| crystal | symmetry | method | remark | total energy with respect to the pyrite-type structure [meV/atom] |
|---|---|---|---|---|
| trigonal zinc selenide (ZnSe2) | P-3m1, trigonal | r²SCAN+D3(BJ) | doubtful: it includes the strain energy of another functional's geometry | 296.4 |
| 1T-PdTe2 | - | PET-MAD-S 1.6 (machine-learned potential) | doubtful: it includes the strain energy of another functional's geometry | -65.94 |